RPBE ΔSCF on r²SCAN+rVV10 geometries gives an O atom (bonded to 3 Ti of the surface; one of 4 alike) of reacted RuO4 (split into Ru (on Ti) and 4 × O (on Ti)) on bare TiN(111), ending in Ti (adsorbate coverage of 1.08 per nm²) (remark: not checked against measurements; other products may be lower) a ΔBE(O 1s) vs. O bonded to Ru in RuO4(g) (adsorbate-free surface work function Φ added) of -4.54 eV.
DFT-HSE06 predicts that Al on Hf's site next to Ta on Hf's site in monoclinic HfO2 (space group P21/c) (charge +1, spin 1/2, about C1 symmetry, nucleus: Al with 6 O at 1.84 to 2.10 Å, part of the defect, 2.08 Å from the atom with the most spin) (remark: a lower, rearranged state exists; the isotropic part lacks core polarization) has a principal ²⁷Al hyperfine coupling of smallest magnitude of -14.5 MHz, an aluminum-27 A-tensor principal value ranked second by magnitude of -17.1 MHz and a principal ²⁷Al hyperfine coupling of largest magnitude of -17.2 MHz.
rev-vdW-DF2 gives CH3 adsorbed on Ru(10-15) precovered with 5.9 C2H5 per nm² (1.35 nm² cell) (remark: this method missed its lab check on clean surfaces; the layer rearranges into a higher form than its reference, and a lower one may exist; the layer has a lower arrangement that the search missed; the search may have missed a lower arrangement of the layer) an adsorption energy (negative values indicate binding) of -1.75 eV and an adsorption energy relative to that on the clean surface (positive = destabilized) of 0.88 eV.
DFT-HSE06 gives an aluminum–vacancy defect pair (AlSi–VO) in zircon (ZrSiO4) (charge 0, spin 1/2, about Cs symmetry, nucleus: Zr with 7 O at 2.07 to 2.25 Å, 3.69 Å from the atom with the most spin) a ⁹¹Zr quadrupole coupling constant CQ of -45.1 MHz, an electric field gradient asymmetry parameter of 0.27, an integrated spin magnetization in the atom's Voronoi volume of 0.173 electrons, a spin-up minus spin-down s occupation in the atom's PAW sphere of 0.012 electrons, a p-projected spin magnetization within the atom's PAW sphere of 0.005 electrons and an integrated d spin density inside the atomic PAW sphere of 0.060 electrons.